First-principles data

crystal; space group; system; method; remark; result
V3Al; P63/mmc; -; r2SCAN; -; "density 5.372 g/cm³; mean distance to the nearest neighbour 2.625 Å; lattice constant a 5.430 Å; lattice constant c 4.353 Å; mean distance from the Al site to its 12 nearest neighbours 2.720 Å"
NaTmSe2; #166; -; LDA; -; "density of states within about 0.2 eV of the Fermi level 3.743 states/eV per atom; mean Fermi velocity 0.447 10⁵ m/s; spin polarisation near the Fermi level -90.93 %; largest spin moment on one atom 1.558 μB"
CaCdNb4O12; #12; -1% uniaxial deformation along [010]; PET-OMAD-S (machine-learned potential); -; volume 12.8 Å³/atom
Pd3Se4; Fd-3m; -; PBEsol; without LO-TO splitting; highest zone-center phonon 244 cm-1
Cu2SiSe3; #14; +1.5% (001) biaxial strain; M11; -; theoretical smallest direct gap 6.622 eV
C7H11NO4; #4; under an applied pressure of 2 GPa; vdW-DF3-opt1; -; hole mass (harmonic mean over directions) 2.627 m_e
La2OSeF2; R-3m; at 8 GPa; SevenNet-0 (machine-learned potential); -; volume 17.3 Å³/atom
Sc2FeAlC; P4/mmm; at 3 GPa; PBEsol; -; volume 14.4 Å³/atom
Mn3Co3Ni2; #71; (100)-plane biaxial strain: +3%, cell clamped out of plane; PBEsol; -; magnetic moment 1.67 μB/atom
MgZn3Se3Te; #44; -; GW (G0W0 from r2SCAN); -; theoretical smallest direct gap 2.244 eV
perovskite YCrO3; -; -; r2SCAN; not the ground state; magnetic moment 0.60 μB/atom
PbSnMgSe3; #44; -; SevenNet-0 (machine-learned potential); -; formation energy -0.72 eV/atom